According to r2SCAN, Hf2Fe [I4/mcm] has a Curie Weiss temperature of -119 K.

According to r²SCAN with HSE06 band edges, hexagonal LiNbO2 (lithium niobite) [P63/mmc, No. 194] has a p type limit above valence band of -0.74 eV and a n type limit below conduction band of 0.33 eV.